{"formula": "LiBaAlF₆", "sg": "P312, no. 149", "case": "(11-20) face, 7.7 Å film", "xc": "DFT-r2SCAN", "ionization potential [eV]": 8.04}
{"formula": "SrPd2Si2", "case": "(100) film, about 8 Å thick, with Zn for the outermost Pd", "xc": "HISS+SOC", "density of electronic states g(E) within roughly 0.2 eV on either side of the Fermi level [states/eV per atom]": 0.261}
{"formula": "In3Ga", "sg": "Pm-3m", "xc": "HISS", "density of electronic states g(E) within roughly 0.4 eV on either side of the Fermi level [states/eV per atom]": 0.379}
{"formula": "Be₃Zn₃Si₅GeAs₁₂", "sg": "P1, no. 1", "xc": "DFT-HSE06", "remark": "doubtful: it includes the strain energy of another functional's geometry", "E_mix (ref. BeZnSi₂As₄ and BeZnGe₂As₄, both C2) [meV atom⁻¹]": -0.110}
{"formula": "Rb₂TiF₅", "sg": "Immm, no. 71", "case": "(010) face, 15.8 Å film", "xc": "HSEsol", "maximum spin magnetic moment on a single atom [μB]": 0.783}
{"formula": "HfZrTiS₃Se₃", "sg": "R3, no. 146", "xc": "TASK", "median optical excitation energy [eV]": 3.776}
{"formula": "Co₂NiGa₃", "sg": "P-3m1, no. 164", "xc": "DFT-r2SCAN", "remark": "doubtful", "bulk elastic modulus [GPa]": 176}
{"formula": "MnNi₅", "sg": "Cmmm, no. 65", "case": "(100) face, 5.2 Å film", "xc": "DFT-PBEsol", "work function [eV]": 4.88}
{"formula": "cadmium metagermanate (CdGeO₃)", "sg": "C2/c, no. 15", "case": "(001) face, 5.3 Å film", "xc": "DFT-PBEsol", "surface formation energy [J/m^2]": 0.77}
{"formula": "Au7AgIn2Sn2", "sg": "C2/m", "case": "Sb substituting for Sn, 1 in 4", "xc": "DFT-r2SCAN", "remark": "doubtful", "substitution energy [eV]": 0.05}
{"formula": "ThSiSe", "sg": "I4/mmm, no. 139", "case": "neutral Se_Si center, 30-atom cell", "xc": "DFT-r2SCAN", "remark": "doubtful", "density of electronic states g(E) within roughly 0.4 eV on either side of the Fermi level [states/eV per atom]": 0.188}
{"formula": "ε-Fe₅Al₈", "case": "Sb_Al center (12-fold site), 1 in 16", "xc": "DFT-HSE06", "density of electronic states g(E) within roughly 0.4 eV on either side of the Fermi level [states/eV per atom]": 0.265, "spin polarisation near the Fermi level [%]": -0.12, "maximum spin magnetic moment on a single atom [μB]": 2.620}
{"formula": "Y₅Bi₄Se", "sg": "I4/m, no. 87", "case": "neutral V_Y center (next to 5 Bi and 1 Se), 30-atom cell, from the pure elements", "xc": "r2SCAN+SOC", "remark": "doubtful: it includes the strain energy of another functional's geometry", "E_form [eV]": 2.55}
{"formula": "ordered Cd₀.₆Zn₀.₄Te₀.₆Se₀.₄", "sg": "Cm, no. 8", "xc": "r2SCAN+D3(BJ)-ATM", "enthalpy of formation [eV/atom]": -0.61}
{"formula": "Ti₈In", "sg": "I4/mmm, no. 139", "xc": "DFT-r2SCAN", "density of electronic states g(E) within roughly 0.4 eV on either side of the Fermi level [states/eV per atom]": 1.152}
{"formula": "Nb₅Cr₄Al", "sg": "P4/mmm, no. 123", "xc": "DFT-PBEsol", "density of electronic states g(E) within roughly 0.2 eV on either side of the Fermi level [states/eV per atom]": 0.774, "modulus of rigidity (Hill average) [GPa]": 54.15, "isotropic Young's modulus in the Voigt–Reuss–Hill (VRH) scheme [GPa]": 149.0, "elastic stiffness c11 [GPa]": 324.7, "elastic stiffness c12 [GPa]": 128.2, "elastic stiffness c13 [GPa]": 154.0}
{"formula": "Ga₅N₂P₃", "sg": "Imm2, no. 44", "case": "(100) face, 3.6 Å film", "xc": "HSEsol", "calculated minimum direct band gap [eV]": 3.316}
{"formula": "MgTl₂CoF₆", "sg": "Fm-3m, no. 225", "case": "Fe_Co center, 1 in 4", "xc": "DFT-HSE06", "net spin magnetic moment per cell [μB]": 13, "maximum spin magnetic moment on a single atom [μB]": 3.737}
{"formula": "VAlF₅", "sg": "Immm, no. 71", "case": "(001) face, 11.3 Å film", "xc": "GAM", "remark": "doubtful: it includes the strain energy of another functional's geometry", "surface formation energy [J/m^2]": 0.96}
{"formula": "Pd₆BC", "sg": "P312, no. 149", "xc": "LAK", "calculated E_gap [eV]": 0.00}
{"formula": "NbAu₂Ag", "sg": "P4/mmm, no. 123", "case": "(110) face, 8.1 Å film", "xc": "DFT-r2SCAN", "average nearest-neighbour interatomic distance [Å]": 2.834, "geometric slab thickness excluding atomic radii [Å]": 6.252, "smallest interatomic separation [Å]": 2.783}
{"formula": "Ti3Cu", "sg": "P4/mmm", "xc": "DFT (LDA)", "density of electronic states g(E) within roughly 0.2 eV on either side of the Fermi level [states/eV per atom]": 0.916, "Fermi-surface average of v_F [10⁵ m/s]": 2.213}
{"formula": "Y₃Pd₂Al", "sg": "P4/mmm, no. 123", "case": "(110) face, 7.3 Å film", "xc": "DFT-PBEsol", "calculated E_gap [eV]": 0.00}
{"formula": "Cu2Al2S3Te", "sg": "C2", "case": "Sb substituting for Te, 1 in 4", "xc": "DFT-PBEsol", "remark": "doubtful", "net spin magnetic moment per cell [μB]": 0.105, "maximum spin magnetic moment on a single atom [μB]": 0.020}